Ba6Tm2S9 (P-31c, trigonal) by r2SCAN meta-GGA (remark: 4f moments left out) => net magnetic moment μ 0.0 μB/atom
Ca2Si3 (P3m1, trigonal) by r2SCAN meta-GGA => D_calc 2.30 g/cm³, E_hull (compound itself excluded from the hull) 268 meV/atom, cohesive energy E_c 3.87 eV/atom, DOS at E_F 0.25 per eV per atom
CsMnN (P4/nmm) by r2SCAN meta-GGA => calculated E_g 0.0 eV
AgCd2I7 (I212121, orthorhombic) by DFT (PBE) => calculated E_g 2.1 eV
Nb3InH (Ama2) by r2SCAN meta-GGA => calculated E_g 0.0 eV
RbCoCl3 (Pm-3m, cubic) by r2SCAN meta-GGA => D_calc 3.52 g/cm³, E_hull (compound itself excluded from the hull) 74 meV/atom, cohesive energy E_c 3.34 eV/atom
PbFe2Si2O8 (P-3, trigonal) by r2SCAN+U => formation energy from the elements -2.3 eV/atom
Y2HfPt3 (Immm, orthorhombic) by r2SCAN meta-GGA => V/N 21 Å^3/atom
WMoCl6 (R3), transition: Curie by r2SCAN linear response, Monte Carlo => linear-response Curie temperature T_C 202 K
SrRh6Sb4 (P-6m2, hexagonal) by r2SCAN meta-GGA => D_calc 9.76 g/cm³, E_hull (compound itself excluded from the hull) -13 meV/atom, cohesive energy E_c 4.66 eV/atom, DOS at E_F 0.53 per eV per atom
Ra3FeRuO7 (I4mm, tetragonal) by r2SCAN meta-GGA => D_calc 8.47 g/cm³, E_hull (compound itself excluded from the hull) 41 meV/atom, cohesive energy E_c 5.10 eV/atom, DOS at E_F 0.09 per eV per atom
V2Ga5 (P4/mbm, tetragonal) by DFT (PBE) => D_calc 6.91 g/cm³, E_hull (compound itself excluded from the hull) -38 meV/atom, cohesive energy E_c 3.64 eV/atom, DOS at E_F 0.57 per eV per atom
NaCd4Bi3 (R-3m, rhombohedral) by DFT (PBE) => formation energy from the elements -0.1 eV/atom
BaSi2 (P63/mmc, hexagonal) by r2SCAN meta-GGA => net magnetic moment μ 0.0 μB/atom
TiNbSe2 (P-3m1, trigonal) by r2SCAN meta-GGA => net magnetic moment μ 0.0 μB/atom
TiNb3WC5 (R3m, rhombohedral) by DFT (PBE) => D_calc 8.70 g/cm³, E_hull (compound itself excluded from the hull) 65 meV/atom, cohesive energy E_c 7.87 eV/atom, DOS at E_F 0.37 per eV per atom
GdAl2Ge2 (P-3m1, trigonal) by r2SCAN meta-GGA => formation energy from the elements -0.5 eV/atom
TiIrP (Pnma, orthorhombic), spin-unpolarized by r2SCAN meta-GGA => K_0 245 GPa
La3Au4Ge4 (Immm, orthorhombic) by r2SCAN meta-GGA => net magnetic moment μ 0.0 μB/atom
Lu2C2Te (C2/m) by r2SCAN meta-GGA => formation energy from the elements -0.8 eV/atom
Cs2Cr7O16 (P-42m, tetragonal) by r2SCAN meta-GGA => E_hull (compound itself excluded from the hull) 45 meV/atom
dyscrasite (Ag3Sb) (Pmm2, orthorhombic) by r2SCAN meta-GGA => net magnetic moment μ 0.0 μB/atom
LiTaMoO6 (R3) by r2SCAN meta-GGA => formation energy from the elements -2.5 eV/atom
LiBO2 (I-42d) by DFT (PBE) => formation energy from the elements -2.4 eV/atom; vs lab value: LiBO2 (P21/c): formation enthalpy = -1032.2 kJ/mol, or -2.6745 eV/atom (298.15 K)